Computed values

LDA run on BeTl2SiTe4(100) surface in No. 121, d_slab = 12.5 Å finished: electron affinity = 5.01 eV
r²SCANh run on In5NP2As2 in No. 8 finished: theoretical widest gap near the Fermi level = 0.242 eV, theoretical gap between filled and empty levels = 0.242 eV
HSE06 run on BaAg2VSe4 in No. 23 finished: largest spin moment on one atom = 1.223 μB
HSE06 run on Mg2Cd2HgTe5(100) surface in No. 44, d_slab = 9.2 Å finished: electron affinity = 3.54 eV
PBEsol run on Ni2CuAl2(11-20) surface in No. 160, d_slab = 5.3 Å finished: work function = 4.39 eV
HSE06 run on TlMnCl3(010) surface in No. 62, d_slab = 7.5 Å finished: theoretical band gap = 4.56 eV
PBEsol run on Ca2ScCuO6 in Fm-3m finished: density of states within about 0.4 eV of the Fermi level = 0.466 states/eV per atom, highest zone-centre vibration of the computed cell = 763.4 cm⁻¹
SevenNet-l3i5 (machine-learned potential) run on D024 TiNi3(0001) surface, d_slab = 14.4 Å finished: surface energy = 1.75 J/m2
ωB97X run on anatase TiO2 finished: theoretical widest gap near the Fermi level = 8.568 eV, theoretical gap between filled and empty levels = 8.568 eV; vs measured: band gap 3.2 eV (anatase, bulk)
r²SCAN+SOC run on ordered Ta0.375Nb0.625P in No. 38, Ti_Nb defect (site 3 of 4), substitution level 1/10 finished: substitution energy = -0.10 eV
HSE06 run on PtPdNi2, (11-20) surface slab, ~8 Å thick, outermost Pd replaced by Fe finished: theoretical band gap = 0.00 eV
r2SCAN run on Pd3NiZn2(010) surface in No. 65, d_slab = 6.3 Å finished: density of states within about 0.2 eV of the Fermi level = 0.452 states/eV per atom, spin polarisation near the Fermi level = -34.16 %, largest spin moment on one atom = 1.047 μB